K3AgBr4 [Pm-3m] by r²SCAN+rVV10 → energy of formation -1.52 eV per atom
Be₂ScAlTe₅ [P3m1] by r²SCAN+rVV10 → energy of formation -0.68 eV per atom